DFT results

With transition-state theory with Eckart tunneling on ωB97M-V//ωB97X-D3(BJ) (ωB97X-V for some structures), we obtain for the gas-phase reaction MoOF4 + SiF(OSiH3)3 → Mo(OSi(OSiH3)3)F5 (second reactant: a molecular model of a fluoride; surface modeled: silica) (remark: not checked against measurements) a log10 of the reaction probability per collision (100 °C, high-pressure limit) of -23.4, a log10 of the reaction probability per collision (200 °C, high-pressure limit) of -19.8, a log10 of the reaction probability per collision (300 °C, high-pressure limit) of -17.5 and a log10 of the reaction probability per collision (400 °C, high-pressure limit) of -15.8.
Calculations on Al₂Ti [Cmmm] (Al-rich by 0.2 at.%, lattice parameter a smaller than b) with RPBE + dilute-defect thermodynamics (remark: the same calculation in r2SCAN missed its lab check on diffusion in compounds; a lower path may exist) yield an effective activation energy at 300 °C of diffusion by the divacancy, formation plus migration (along a) of 3.73 eV and an effective activation energy at 300 °C of diffusion by the Ti interstitial, formation plus migration (along a) of 5.73 eV.
Calculations on a freestanding (111)-oriented HfO₂ thin film 5 cation layers thick, cut from the ferroelectric orthorhombic Pca2_1 phase (polar c axis, 1×2 supercell, 3 F⁻ adsorbed on the positive surface and as many O replaced by F on the negative surface per 90 Å² cell) with r2SCAN+rVV10 (remark: not checked against measurements) yield a change from the bulk in the spacing between cation layers 1 and 2 (counted from the polarization's positive face) of -1.1 %, a change from the bulk in the spacing between cation layers 2 and 3 (counted from the polarization's positive face) of -1.1 %, a change from the bulk in the spacing between cation layers 3 and 4 (counted from the polarization's positive face) of -0.3 % and a change from the bulk in the spacing between cation layers 4 and 5 (counted from the polarization's positive face) of -0.3 %.
With PBEsol ΔSCF on r2SCAN+rVV10 geometries, we obtain for a C atom (bonded to 2 H, C and P) of gaseous butylphosphonic acid (BuPO3H2) (isolated molecular species) a core-level C 1s binding energy (from the vacuum level, calibrated to one measured line) of 290.91 eV and a core-level C 1s binding-energy shift (relative to C bonded to 4 H in gaseous CH4) of 0.07 eV.
Calculations on a H-on-S substitution in wurtzite CdS (under the most favourable growth conditions for the dopant, Δμ_H = -0.71 eV and Δμ_S = -1.57 eV relative to the elemental phases) with r2SCAN+rVV10 with HSE06 band edges (remark: not checked against measurements) yield a formation energy with Fermi level at valence band top (charge +1) of 0.49 eV, a formation energy with Fermi level at valence band top (charge -1) of 4.51 eV and a formation energy with Fermi level in mid gap of 1.61 eV.
Calculations on the reaction Hf(OiPr)4 → Hf(OiPr)3* + OiPr* (Hf(OiPr)4 = tetraisopropoxohafnium) at a full inhibitor layer of acetic acid (bound by AcOH → C2H3O2* + ½ H2; 7.4 per nm²), less one molecule per cell, on pristine W(110) (in-plane cell area 1.48 nm², pressure of the gas 10 Pa) with transition-state theory on r2SCAN+rVV10 (remark: not checked against measurements; a higher saddle may lie on the way; the inhibitors move aside, over an unknown barrier; the product can fall back, so it assumes a further step that takes 1 s; with estimated vibrations) yield a log10 of the net rate per site in s⁻¹, ignoring competing reactions (150 °C) of -38.4, a log10 of the net rate per site in s⁻¹, ignoring competing reactions (250 °C) of -32.5 and a log10 of the net rate per site in s⁻¹, ignoring competing reactions (350 °C) of -30.1.
Calculations on an O vacancy occupied by two H atoms in amorphous InGaZnO₄ with a cooling rate of 270 K ps⁻¹ (sample of 8 electron-trapping sites, Fermi energy at the conduction band edge) with HSE06 (relaxed in HSE06) (remark: a learned potential made the glass; not checked against measurements) yield a share of sites whose stable charge is +2 of 100 %.
With DFT (r2SCAN), we obtain for an O atom (bonded to 4 In at 2.11 to 2.26 Å) in a-InGaZnO (In:Ga:Zn = 10:1:1) (non-defective cell, melt-quench realization 4) (remark: such values missed their lab check; a learned potential made the glass) a quadrupole coupling C_Q of ¹⁷O of 1.00 MHz and a field-gradient asymmetry η of 0.12.
With CCSD(T)//ωB97X-D3(BJ), we obtain for the gas-phase dissociative ionization e⁻ + MoCp(OH) → Mo(OH) + Cp⁺ + 2 e⁻ (remark: not checked against measurements; a large triples correction) a thermochemical threshold energy at 0 K of 12.65 eV.
Calculations on Mo on In's site in bixbyite In2O3 [Ia-3] (C2-symmetric In site, charge +3, no free-carrier scattering, 1e20 defects/cm³) with PBEsol (partly with r2SCAN force constants) + T-matrix and Boltzmann transport (remark: the same calculation in r2SCAN missed its lab check on dopants that give free carriers) yield a mean phonon-defect scattering rate from the mass change alone (0.5 THz) of 0.00046 ns⁻¹, a mean phonon-defect scattering rate from the mass change alone (1 THz) of 0.0074 ns⁻¹, a mean phonon-defect scattering rate from the mass change alone (1.5 THz) of 0.039 ns⁻¹, a mean phonon-defect scattering rate from the mass change alone (2 THz) of 0.14 ns⁻¹, a mean phonon-defect scattering rate from the mass change alone (3 THz) of 0.98 ns⁻¹ and a mean phonon-defect scattering rate from the mass change alone (4 THz) of 3.3 ns⁻¹.
With optB88-vdW//r2SCAN+rVV10, we obtain for tricarbonyl(trimethylenemethane)ruthenium adsorbed on a full inhibitor layer of trimethoxy(propyl)silane (bound by Si(nPr)(OMe)3 + H* → SiC5H13O2* + CH4O; 2.0 per nm²) on model native oxide of W: a-WO₃, 4.1 OH nm⁻² (1.46 nm² supercell) (remark: not checked against measurements; one patch of a glass that a learned potential made) a molecular adsorption energy (negative if bound) of -0.73 eV.
With PBEsol on rescaled r2SCAN geometries, we obtain for a freestanding NW (wire axis ∥ [010], D = 1.32 nm) of TiSi₂ [Fddd] (a shortest and c longest, Ti₂₇Si₅₄ per period, 81 atoms in total, 300 K, current parallel to the wire) (remark: not checked against measurements; partly reconstructed from the ideal cut; the k-mesh may miscount a channel) a ballistic conductance of 5.54 G₀, a ballistic conductance per cross-sectional area of 0.315 ×10¹⁵ S/m², a ratio to the bulk's ballistic conductance per area of 0.527 and a ratio to the bulk's conductivity (at the same constant relaxation time) of 0.170.
Calculations on the gas-phase reaction cyclo[C(CH3)CH2CH2CH2CH2CH] → cyclo[C(CH3)CHCH2CH2CHCH] + H2 with RPBE//PBE0-D3(BJ) (remark: not checked against measurements) yield a reaction enthalpy at 298 K of 91.5 kJ/mol.
With r2SCAN+rVV10, we obtain for atomic Cl adsorbed on bare anatase TiO2(101) (at an adsorbate coverage of 0.86 per square nanometre) (remark: not checked against measurements) an adsorption energy (negative if bound) of -0.70 eV and an adsorption energy (against half a free Cl2 molecule) of 0.60 eV.
Calculations on cyclo[C(CH₃)(SiH₃)CHCHCHCH]* → MeCp* + SiH₃* on Si-terminated PtSi(011) (b < a < c) with harmonic transition-state theory on rev-vdW-DF2 (remark: this method missed its lab check on barriers) yield a log10 of the forward rate constant in s⁻¹ (200 °C) of 0.4, a log10 of the forward rate constant in s⁻¹ (300 °C) of 2.5, a log10 of the forward rate constant in s⁻¹ (400 °C) of 4.0, a log10 of the backward rate constant in s⁻¹ (300 °C, per site at unit coverages) of -4.1 and a log10 of the reaction probability per collision from the gas (300 °C) of -0.8.
With r2SCAN+rVV10, we obtain for the short-circuited Zr/wz-GaN/Zr heterostructure with all layers (0001)-oriented (8 cation planes thick, hcp Zr strained to fit the film, single domain, at the interface that the polarization points toward) (remark: not checked against measurements; an electrode reconstructed; an interface reacted; the film reconstructed here) a distance from the film's outermost cations to the electrode's first plane of 2.29 Å, a buckling of the electrode's first plane of 0.00 Å, a Bader charge of the nearer half of the electrode of 27.96 e/nm², a mean Bader charge of the film's outermost N of -1.92 e and a greatest height of the film's N beyond its outermost cations of 3.57 Å.
Calculations on the gas-phase dissociative ionization e⁻ + SrCl2 → SrCl⁺ + Cl + 2 e⁻ with CCSD(T)//ωB97X-D3(BJ) (remark: not checked against measurements) yield a thermochemical threshold energy at 0 K of 10.44 eV.
Calculations on the gas-phase dissociation GaMe(hfac) → GaMe + hfac (hfac: hexafluoroacetylacetonato) with PBE0-D3(BJ)//ωB97X-D3(BJ) (remark: not checked against measurements) yield a bond dissociation energy at 0 K of 3.40 eV.
With scalar-relativistic MP2, we obtain for a neutral Cd atom interacting with a neutral Au atom in vacuum (energies in the center-of-mass system, collision at zero impact parameter, lowest state found) (remark: not checked against measurements) a distance of closest approach (at 1 eV) of 2.075 Å, a distance of closest approach (at 3 eV) of 1.960 Å, a distance of closest approach (at 10 eV) of 1.765 Å, a distance of closest approach (at 30 eV) of 1.541 Å, a distance of closest approach (at 100 eV) of 1.265 Å and a distance of closest approach (at 300 eV) of 1.008 Å.
Calculations on a lone Mo atom adsorbed on Ti(0001) with both in-plane lattice constants expanded by 1.5% with r2SCAN+rVV10 (remark: this method missed its lab check on metal adatoms; functionals disagree on its spin) yield an adsorption energy from the free atom (negative if bound) of -3.982 eV.
With LC-ωPBE-D3(BJ)/SMD//B3LYP-D4 with no outer waters and a literature proton hydration energy, we obtain for the aqueous half-reaction [Cu(C3H4N2)(H2O)4]²⁺ + e⁻ ⇌ [Cu(C3H4N2)(H2O)2]⁺ + 2 H2O (ligand, in any protonation state: imidazole) (remark: the same calculation in ωB97M-V/SMD missed its lab check; the method's mean absolute error on like measurements is 0.44 V) a standard reduction potential vs SHE of 0.85 V.
With r2SCAN+rVV10, we obtain for monoclinic (P21/c) HfO2 with Ta on 12.5% of the cation sites and N on 6.25% of the anion sites (stress-free, one quasi-random Hf28Ta4O60N4 cell) an effective coordination number of N of 3.8 and a mean bond length of N of 2.114 Å.
Calculations on P21/c ZrO₂ with 6.25% of the cations replaced by Ti (no applied stress, one SQS realization with cell contents Zr₃₀Ti₂O₆₄) with r2SCAN+rVV10 (remark: not checked against measurements) yield a shortest edge of the pseudocubic cell of 5.109 Å, a middle edge of the pseudocubic cell of 5.210 Å and a longest edge of the pseudocubic cell of 5.283 Å.
Calculations on the IDB* inversion domain boundary on (101̄0) in ZnO [P6₃mc] (2% in-plane biaxial compression, periodic images 32 Å apart) with HSE06 on r2SCAN geometries (remark: not checked against measurements; a shift away from the gap comes only from the repetition) yield a computed band gap narrowing of 0.010 eV, a valence band edge relative to the perfect crystal's of 0.019 eV and a conduction band edge relative to the perfect crystal's of 0.009 eV.
With HSE06 on r2SCAN+rVV10 geometries, we obtain for rock-salt GaN co-doped with 8.33 at.% Ca and 4.17 at.% Ta (cation basis) (no applied stress, one SQS realization with cell contents Ga₄₂Ca₄Ta₂N₄₈) (remark: the same calculation in r2SCAN+rVV10 missed its lab check) an energy relative to the wurtzite phase of 747.3 meV per formula unit.
Calculations on an In atom (bonded to 6 O; 3.52 Å from the defect) at interstitial H (charge -1; as H on metal; nearest metals In at 1.8 Å, In at 2.2 Å, Ga at 2.3 Å, In at 2.6 Å and Ga at 3.5 Å) in non-crystalline In-Ga oxide of metal composition In:Ga = 2:1 with DFT (r2SCAN) (remark: not checked against measurements; a learned potential made the glass; usually not the lowest form at this charge; without the cell's charged background, about 0.2 eV higher per unit of positive charge; with the core hole its sign may differ) yield an initial-state In 1s binding-energy shift (relative to its element's mean in the defect-free film) of -0.33 eV and an initial-state In 1s binding-energy shift (relative to the same atom without the defect) of -0.09 eV.
With a collision-limit estimate on PBE0-D3(BJ), we obtain for the gas-phase reaction [LiI]2 → 2 LiI (remark: not checked against measurements) a log10 of an upper bound on the high-pressure rate constant in s⁻¹ (200 °C) of -4.9, a log10 of an upper bound on the high-pressure rate constant in s⁻¹ (300 °C) of -1.2 and a log10 of an upper bound on the high-pressure rate constant in s⁻¹ (400 °C) of 1.3.
With r2SCAN+rVV10, we obtain for C₂H₄ adsorbed on α-quartz SiO₂(0001) with 9.7 × 10¹⁴ geminal silanols per cm² (molecular adsorbate, areal density 0.70 nm⁻²) a net Bader charge on the adsorbate of 0.01 e and a vacuum level shift on adsorption of -0.02 eV.
Calculations on a C atom (in C2H5Zn; bonded to 2 H, C and Zn) of reacted ZnEt2 (split into C2H5Zn (on Mo) and C2H5 (on Mo)) on half-monolayer (2×1) phase of O in triply coordinated sites on Mo(110) (surface concentration Γ = 0.89 nm⁻²) with r2SCAN+rVV10 (remark: other products may be lower) yield a bond length C-H of 1.09 Å, a bond length C-C of 1.53 Å, a bond length C-Zn of 1.95 Å and a height above the adsorbate-free surface's top heavy atom of 3.0 Å.
Calculations on the gas-phase reaction Ge(OH) → Ge + OH with a collision-limit estimate on PBE0-D3(BJ) (remark: not checked against measurements) yield a log10 of an upper bound on the high-pressure rate constant in s⁻¹ (200 °C) of -28.8, a log10 of an upper bound on the high-pressure rate constant in s⁻¹ (300 °C) of -21.0 and a log10 of an upper bound on the high-pressure rate constant in s⁻¹ (400 °C) of -15.6.
With B2GP-PLYP-D3(BJ)//ωB97X-D3(BJ), we obtain for the gas-phase dissociative ionization e⁻ + AlH2(NEt2) → AlH2 + NEt2⁺ (rearranged) + 2 e⁻ (remark: not checked against measurements) a thermochemical threshold energy at 0 K of 9.09 eV.
With HSE06 + Boltzmann transport with a constant mean free path, we obtain for cubic Al₃Zr (r2SCAN-optimized geometry) (remark: the same calculation in r2SCAN missed its lab check) an ordinary weak-field Hall coefficient at 295 K (negative if electron-like) of -2.45 ×10⁻¹⁰ m³/C.